Calculated properties

c-indium oxide, defect pair of an Al substitutional on In and a Zn substitutional on In (AlIn–ZnIn), charge 0, spin 1/2, on the In site with 6 O at a mean 2.18 Å and the In site with 6 O at a mean 2.19 Å, about C1 symmetry, nucleus: In with 6 O at 2.13 to 2.35 Å, 2.35 Å from the atom with the most spin | DD-PBE0 on HSE06 geometries (remark: a lower, rearranged state exists; the isotropic part lacks core polarization) | isotropic part of the ¹¹⁵In hyperfine interaction -38.9 MHz | ¹¹⁵In dipolar hyperfine coupling T (A∥ = A_iso + 2T) -2.12 MHz
In-on-Hf substitutional defect near the amorphous HfO2/amorphous InGaZnO4 heterointerface, within a-HfO2, 2.1 Å beyond interface 1, first shell of 7 O | r2SCAN (remark: one site in one model; a metastable level in HSE06; the same calculation in HSE06 missed its lab check) | 0/-1 trap level above the valence band edge of amorphous InGaZnO4 0.62 eV
HZO [P-1, #2], Cd substitutional on Hf (CdHf), atomically ordered alloy | r2SCAN with HSE06 band edges (remark: a further charge may be stable) | highest stable charge q 0.00 e | lowest stable charge state -2 e
TaSi2 [P6222], Ga on Ta's site | RPBE on r2SCAN geometries (remark: not checked against measurements) | solution energy of Ga relative to bulk Ga and bulk Ta 4.06 eV
gaseous Ga(SiCl3)Cl2, name: dichloro(trichlorosilyl)gallium | G0W0@ωB97X-D3(BJ)//ωB97X-D3(BJ) (remark: not checked against measurements) | electron binding energy of occupied level 2, numbered downward from the highest with degenerate levels taken together 11.9 eV | electron binding energy of occupied level 3, numbered downward from the highest with degenerate levels taken together 12.2 eV | electron binding energy of occupied level 4, numbered downward from the highest with degenerate levels taken together 12.6 eV | electron binding energy of occupied level 5, numbered downward from the highest with degenerate levels taken together 13.3 eV | electron binding energy of occupied level 6, numbered downward from the highest with degenerate levels taken together 14.2 eV | electron binding energy of occupied level 7, numbered downward from the highest with degenerate levels taken together 15.1 eV
amorphous In-Zn oxide (In:Zn = 1:3), O atom (bonded to 1 In and 3 Zn; 3.10 Å from the defect) at interstitial H (charge +1; as a hydroxyl; nearest metals Zn at 2.3 Å, Zn at 2.4 Å, Zn at 2.5 Å, Zn at 2.8 Å and In at 3.3 Å) | r2SCAN (remark: not checked against measurements; a learned potential made the glass; includes a lasting rearrangement of the glass; without the cell's charged background, about 0.2 eV higher per unit of positive charge; with the core hole its sign may differ) | O 1s binding energy shift in the initial-state approximation, relative to the O mean in the pristine film 0.15 eV | initial-state ΔBE(O 1s) vs. the same atom without the defect 0.17 eV
an α-In2Se3-type monolayer of Al2Se2Te (Se-Al-Se-Al-Te from the bottom), the polar form is the one with its fourfold metal below, in a form with sixfold metals and the middle anion centred (AbCaB), on its own relaxed lattice | r2SCAN+rVV10 (remark: not checked against measurements) | relative energy with respect to the polar structure 381.29 meV per 5-atom cell
Ir(111) + 1/4 ML O (fcc hollows, 2×2), band of the skeletal bend at C bonded to three C and Pt (the higher in wavenumber of 2 such; 2 modes per cell) at the reacting site after the step Pt(MeCp)Me3 → C9H15Pt* + H* (Pt(MeCp)Me3 dissociates at a C-H bond of the ring's methyl), 1.0 nm² per periodic cell | rev-vdW-DF2 (remark: not checked against measurements; the product may have lower forms) | infrared intensity per cell for polarization perpendicular to the surface 4.6 km/mol
P42/nmc tetragonal Hf0.5Zr0.5O2 containing 9.38% lanthanum and 9.38% phosphorus on the metal sites, relaxed lattice parameters and positions (zero stress), one Hf13Zr13La3P3O64 SQS, no configurational averaging | r2SCAN+rVV10 (remark: not checked against measurements; the tetragonal cell is distorted, and is tetragonal only on average) | shortest lattice parameter of the pseudocubic cell 5.138 angstrom | middle pseudocubic lattice parameter 5.153 angstrom | longest pseudocubic lattice parameter 5.205 angstrom
a-In–Ga–Zn–O with cation ratio In:Ga:Zn = 4:2:3, O atom (bonded to 2 In and 2 Zn; 2.53 Å from the defect) at an O vacancy holding one H (charge -1; as H on metal; the missing O was bonded to 3 In and 1 Zn; nearest metals In at 2.0 Å, In at 2.0 Å, Zn at 2.3 Å, In at 2.7 Å and Zn at 3.2 Å) | LAK on r2SCAN geometries (remark: such values missed their lab check; a learned potential made the glass; it may ionize in a larger cell; metals trap two of the electrons, and in HSE06 such forms are almost never as stable as charge +1) | C_Q(¹⁷O) -3.51 MHz
alpha-cristobalite SiO2 (101) surface carrying 4.9 × 10¹⁴ single silanols/cm², band of the bend of OH bonded to Hf and Si (one mode per cell) at the reacting site before the step O-Hf(OMe)3* + H2O → O-Hf(OH)(OMe)2* + MeOH (earlier: Hf(OMe)4 monomer binds at O-H and loses OMe as MeOH), 1.6 nm² per periodic cell | PBEsol (remark: not checked against measurements) | infrared intensity per cell for polarization perpendicular to the surface 78 km/mol
initially clean Cu(110) with 2.8 N atoms added per nm², recoil ejection of N from the surface, N sitting 0.02 Å below the top atom, 4-fold coordinated to substrate Cu, one run after a 5.247 eV kick straight out along the normal, lateral cell area 0.72 nm², 0 K | r2SCAN molecular dynamics | largest force drawing N back toward the surface 3.24 eV/Å | upward displacement of the N atom at maximum force 1.33 angstrom | polar ejection angle θ as the N clears the surface 0 deg | lateral kinetic energy of the N atom as it clears the surface 0.00 eV | kinetic energy in the slab upon escape of the nitrogen atom 0.25 eV | largest slab-atom displacement at the moment the ejected N comes clear 0.36 angstrom
a shorted capacitor of wurtzite Al0.67Sc0.33N (0001) between Ti-ended TiN(111) electrodes, 8 cation planes thick, ordered alloy with zigzag chains of the rarer cation, rock-salt TiN strained to fit the film, abrupt single-domain model, with Nb in place of the metal of the electrode's first plane at its top interface, polarized away from the top interface | r2SCAN+rVV10 (remark: not checked against measurements; the electrode is strained by up to 5.6%) | electric field in the film perpendicular to the interfaces (positive in the polarisation direction) 5.9 MV/cm
adsorbed Mo(PF3)5 on Si-terminated Mo5Si3(110) | rev-vdW-DF2 (remark: this method missed its lab check) | formation energy relative to Mo(s), HF(g), PH3(g) and H2(g) -10.16 eV
SiH3(NMe2) adsorbed on bare tetragonal SrTiO3(001), TiO2-ended, undissociated, 0.83 molecules/nm² | HSE06-D3//r2SCAN+rVV10 (remark: not checked against measurements; the real surface's reconstruction is left out) | adsorption energy, defined as E(adsorbate/surface) − E(surface) − E(free adsorbate) -2.61 eV
β-Si3N4 [P63/m], Mg on Si's site next to P on Si's site, charge 0, spin 1/2, about C1 symmetry, nucleus: N with 3 Si at 1.74 to 1.77 Å, 2.81 Å from the atom with the most spin | HSE06 | p-orbital spin population in the atom's PAW sphere 0.076 electrons
atomic H adsorbed on Co/Si-terminated CoSi(100) precovered with 2.6 acac per nm², 1.56 nm² cell, acac: acetylacetonate | rev-vdW-DF2 (remark: this method missed its lab check on clean surfaces; the clean surface's cell may differ in width) | adsorption energy relative to that on the clean surface (positive = destabilized) 0.05 eV
a-In–Ga–Zn–O with cation ratio In:Ga:Zn = 1:4:1, H atom (of a hydroxyl; nearest O at 0.980 and 1.98 Å; its O has Ga at 1.91 Å (which has 5 O), Ga at 1.95 Å (5 O)) at interstitial H (charge -1; as a hydroxyl; nearest metals Ga at 2.4 Å, Ga at 2.6 Å, Zn at 2.7 Å, Ga at 2.8 Å and In at 3.0 Å) | LAK on r2SCAN geometries (remark: such values missed their lab check, which had only other elements; a learned potential made the glass; it may ionize in a larger cell; metals trap two of the electrons, and in HSE06 such forms are almost never as stable as charge +1) | electric quadrupole coupling constant C_Q of the ²H nucleus 0.249 MHz | electric field gradient asymmetry parameter 0.07
cubic boron nitride [F-43m, #216], N monovacancy (VN), spin state with total moment 0 μB for defect charge +1 and 1 μB for defect charge 0 | HSE06 (remark: such values missed their lab check) | 0 K emission peak width (FWHM) for capture of a VBM hole by the 0 charge state 0.76 eV
ZnSnO3 (amorphous), reaction Zn-O + HF → Zn-F + H-O of one molecule with one Zn-O bond, 3 typical bonds, averaged | PBE0-D3(BJ) on r2SCAN+rVV10 geometries (remark: the same calculation in r2SCAN+rVV10 missed its lab check on reaction energies; a learned potential made the glass; the search is unsure in glasses with a metal; many such bonds gave no path; at some sites the attacked bond doesn't fully break; at some sites it includes a lasting rearrangement of the glass) | ΔEr with respect to the isolated gas molecule and the empty glass host (exothermic if < 0) 0.03 eV
amorphous Ga-Zn oxide (Ga:Zn = 5:1), Ga atom (bonded to 4 O at 1.82 to 1.91 Å) (the higher in coupling of 2 such), defect-free, quenched sample 3 | LAK on r2SCAN geometries (remark: such values missed their lab check; a learned potential made the glass) | ⁷¹Ga C_Q 18.7 MHz
orthorhombic dimolybdenum carbide [Pbcn, #60], vacancy-mediated migration of Ag, replacing molybdenum, paired with a molybdenum vacancy, axes a < c < b, rich limits from the pure elements or spontaneous vacancy formation, competing compounds not considered | optB86b-vdW on r2SCAN geometries (remark: the same calculation in r2SCAN missed its lab check; diffusion in real samples may be far faster) | activation energy of diffusion with equilibrium vacancies, Mo-rich 5.25 eV | activation energy of diffusion with equilibrium vacancies, C-rich 4.97 eV
zinc-blende gallium phosphide, Ti substitutional on Ga (TiGa), spin state with total moment 1 μB for defect charge 0 and 2 μB for defect charge -1 | DD-r2SCAN (remark: such barriers missed their lab check, and real ones can be far lower) | classical barrier for electron capture at charge state 0 (configuration-coordinate diagram) 1.52 eV | Marcus-theory energy barrier to electron capture, initial charge 0 1.39 eV
amorphous In-Zn oxide (In:Zn = 5:1), Zn atom (bonded to 4 O at 1.85 to 2.07 Å), defect-free, quenched sample 4 | LAK on r2SCAN geometries (remark: such values missed their lab check; a learned potential made the glass) | ⁶⁷Zn C_Q -26.0 MHz